{"compound": "RbLiZnTe2", "space_group": "I-4m2", "method": "LDA", "bulk modulus [GPa]": 31}